At the r2SCAN level, Bi2CaMn2 [P21/m, no. 11] shows a net spin moment of 0.00 μB/atom. According to r2SCAN, CuK2LiSe2 [P-4m2, no. 115] has a net spin moment of 0.00 μB/atom. At the r2SCAN+U+rVV10 level, H3La3O8V [P21/m, no. 11] (remark: the magnetic order is undecided) shows a net spin moment of 0.07 μB/atom. At the r2SCAN+U level, K2O7Tl2V2 [C2/m, no. 12] shows a net spin moment of 0.00 μB/atom. At the r2SCAN level, GaRh3Y2 [R-3m, no. 166] shows a net spin moment of 0.00 μB/atom. According to r2SCAN+rVV10, CdTe2 [P-421m, no. 113] has a net spin moment of 0.00 μB/atom. According to r2SCAN, LiInO2 (lithium indate) [P41212, no. 92] has a net spin moment of 0.00 μB/atom. According to r2SCAN+U, F6K2NaNi [I4/mmm, no. 139] (remark: the magnetic order is undecided) has a net spin moment of 0.10 μB/atom. At the r2SCAN level, Sr2TiVO6 [Fm-3m] shows a net spin moment of 0.10 μB/atom. According to rev-vdW-DF2, ClGeN [Pmn21, no. 31] has a net spin moment of 0.00 μB/atom. At the HSEsol level, stannite copper cadmium germanium sulfide shows a net spin moment of 0.00 μB/atom. At the r2SCAN+D4 level, Cl5H4N [Imm2, no. 44] shows a net spin moment of 0.00 μB/atom. At the r2SCAN level, FeIr3Mn5Pt [I41md, no. 109] shows a net spin moment of 0.00 μB/atom. Experimentally, SmFeO3 (Pnma) has a saturation moment per atom of 0.0082 μB (orthoferrite, in a saturating field, weak ferromagnetic moment of canted antiferromagnet). According to r2SCAN+U, orthorhombic perovskite samarium ferrite (remark: 4f moments left out) has a net spin moment of 0.00 μB/atom. According to r2SCAN+U, Cs4NiO5 [Cm, no. 8] (remark: the magnetic order is undecided) has a net spin moment of 0.10 μB/atom. According to r2SCAN, AlSiW [P3212, no. 153] has a net spin moment of 0.00 μB/atom. At the r2SCAN level, Pt2Sb [I4/mmm] shows a net spin moment of 0.00 μB/atom. According to r2SCAN, As2CuMn2Na [P4/nmm, no. 129] has a net spin moment of 0.00 μB/atom. At the r2SCAN level, Ba4Fe3O12Sn [Im-3, no. 204] shows a net spin moment of 0.60 μB/atom. At the PBE level, trigonal elemental selenium [P3221, no. 154] shows a net spin moment of 0.00 μB/atom. At the r2SCAN level, NaO2Tb [C2/m, no. 12] (remark: 4f moments left out) shows a net spin moment of 0.00 μB/atom. According to PBE, tetragonal rubidium hexaiodostannate(IV) has a net spin moment of 0.00 μB/atom. At the r2SCAN level, Li3Ga7 [R-3m] shows a net spin moment of 0.00 μB/atom. According to rev-vdW-DF2, Cl3GeLi [R3c, no. 161] has a net spin moment of 0.00 μB/atom. According to r2SCAN+rVV10, TcBr3 (technetium(III) bromide) [R-3c, no. 167] has a net spin moment of 0.00 μB/atom. According to PBE, Sc2AlSi [Fm-3m] has a net spin moment of 0.00 μB/atom. At the HSE06 level, Cs3F6Y [I4/mmm, no. 139] shows a net spin moment of 0.00 μB/atom. According to PBE, B3Ir3Tm [P63/m, no. 176] (remark: 4f moments left out) has a net spin moment of 0.00 μB/atom. According to r2SCAN, InPd2Ti2 [P42/mnm, no. 136] has a net spin moment of 0.00 μB/atom. According to r2SCAN+U, KMn5O10 [P21/c, no. 14] (remark: the magnetic order is undecided) has a net spin moment of 1.00 μB/atom. At the r2SCAN+U level, CuF4Fe [P21/c, no. 14] shows a net spin moment of 0.00 μB/atom. According to r2SCAN, AgNbO3 (silver metaniobate) [P-62m, no. 189] has a net spin moment of 0.00 μB/atom.